Simulation summary

cubic Cu63V (Fm-3m) / r2SCAN meta-GGA / energy of formation: 0.01 eV per atom
tetragonal HgRhLu2 (P4/mmm) / r2SCAN meta-GGA / energy of formation: -0.76 eV per atom
tetragonal Sn3AgK (I4mm) / r2SCAN meta-GGA / energy of formation: -0.16 eV per atom
tetragonal Sn15Be16ReAs32 (P-4) / r2SCAN meta-GGA / energy of formation: -0.21 eV per atom
montroydite (HgO) (Pnma) / rev-vdW-DF2 / energy of formation: -0.39 eV per atom [experiment: formation enthalpy -90.83 kJ/mol (yellow, orthorhombic, 298 K)]
monoclinic GeW2O8 (P2/c) / HSE06 hybrid DFT / energy of formation: -1.87 eV per atom
rhombohedral CrIn3F6 (R-3) / r2SCAN+U / energy of formation: -2.33 eV per atom
rock-salt TiB (Fm-3m), no spin / r2SCAN meta-GGA / energy of formation: -0.37 eV per atom [experiment: TiB (Pnma): formation enthalpy -158.8 kJ/mol, or -0.8229 eV/atom (literature value)]
K2TiTeO6 (P-31c) / r2SCAN+rVV10 / energy of formation: -2.16 eV per atom
orthorhombic Ga5Ni2La (Immm) / r2SCAN meta-GGA / energy of formation: -0.57 eV per atom
cubic InEu3O (Pm-3m) / r2SCAN meta-GGA / energy of formation: -1.52 eV per atom
orthorhombic SnCu2Tl2Te4 (Fmm2) / HSE06 hybrid DFT / energy of formation: -0.28 eV per atom
tetragonal YbCs2Cl4 (I4/mmm) / r2SCAN+rVV10 / energy of formation: -2.53 eV per atom
NdCoB5O10 (P21/c) / r2SCAN+U / energy of formation: -2.76 eV per atom
tetragonal TbNaO2 (I4_1/amd) / r2SCAN meta-GGA / energy of formation: -3.05 eV per atom
tetragonal MoBaO4 / r2SCANh / energy of formation: -2.74 eV per atom [experiment: formation enthalpy -368.5 kcal/mol, or -2.663 eV/atom (298 K)]